Simulation summary

r2SCAN predicts that LiBaGaP2 (space group I-4m2) has a K0 of 56 GPa. r2SCAN predicts that Zr5Si4O2S4 (space group I4mm) has a K0 of 143 GPa. r2SCAN gives NaSc2O3 (space group P-3m1) a K0 of 130 GPa. r2SCAN+rVV10 gives Ta4C3P (space group P63/mmc) a K0 of 300 GPa. r2SCAN+rVV10 predicts that Rb2MgHgCdTe4 (space group I222) has a K0 of 20 GPa. r2SCAN predicts that Na2Si2O5 (space group P21) has a K0 of 47 GPa. r2SCAN gives TiRe4N3 (space group P6_3/mmc) a K0 of 387 GPa. r2SCAN predicts that GaO (space group P4_2/m) has a K0 of 88 GPa. r2SCAN+rVV10 predicts that CuGaSi2As4 (space group I-4) has a K0 of 84 GPa. r2SCAN+rVV10 gives AlRuSbS2 (space group Pca21) a K0 of 114 GPa. PBEsol predicts that YCoNiSi2 (space group I-4m2) has a K0 of 150 GPa. r2SCAN+rVV10 gives K2BaBi2 (space group R-3m) a K0 of 21 GPa. PBEsol predicts that Ti2CoRu2IrAl2 (space group R3m) has a K0 of 232 GPa. r2SCAN predicts that MgHgO2 (space group R-3m) has a K0 of 107 GPa. r2SCAN+U gives FeB4O7 (space group Cmcm) a K0 of 229 GPa. r2SCAN+rVV10 predicts that LiScSb4O8 (space group P-4b2) has a K0 of 51 GPa. r2SCAN+rVV10 gives Mn2ZnAl6Sb6Te3 (space group R3) a K0 of 53 GPa. r2SCAN predicts that NiPt7Si8 (space group Pm) has a K0 of 187 GPa. r2SCAN predicts that CaSc2Hf3Pt4Sn3Bi2Te (space group P-4m2) has a K0 of 91 GPa. r2SCAN gives La3Ag (space group P4/mmm) a K0 of 29 GPa. r2SCAN predicts that Mg2Ni20GeB6 (space group Fm-3m) has a K0 of 218 GPa. r2SCAN predicts that GaAsO4 (space group Cmmm) has a K0 of 218 GPa. r2SCAN predicts that Ni2CrMoO8 (space group Amm2) has a K0 of 81 GPa. r2SCAN+rVV10 predicts that CsLa2Ag3Te5 (space group Cmcm) has a K0 of 35 GPa. PBEsol gives orthorhombic Cu3Ge a K0 of 149 GPa. r2SCAN gives Be2VN3 (space group Cmc2_1) a K0 of 196 GPa. r2SCAN gives Mg2Si3O8 (space group C2/m) a K0 of 195 GPa. r2SCAN+U gives Ba3Cu26O16 (space group C222) a K0 of 79 GPa. r2SCAN predicts that SiB4As3 (space group P-43m) has a K0 of 139 GPa. r2SCAN gives Be4B6O12S (space group P63mc) a K0 of 184 GPa. r2SCAN+rVV10 predicts that InZrS3 (space group P-31m) has a K0 of 24 GPa. PBEsol gives TaO (space group Pm-3m) a K0 of 284 GPa.